First-principles data

## SbTi in F-43m
LDA results
near-Fermi-level density of states (DOS, window half-width ≈ 0.2 eV): 1.633 states/eV per atom
Fermi velocity averaged over the Fermi surface: 1.843 10⁵ m/s

## CoFeNi2 in Pmmm, in the FeCoPt2 lattice
revPBE results
near-Fermi-level density of states (DOS, window half-width ≈ 0.2 eV): 0.965 states/eV per atom
Fermi velocity averaged over the Fermi surface: 2.704 10⁵ m/s
electron spin polarization in an energy window around EF: -65.36 %
maximum atom-resolved spin moment: 3.000 μB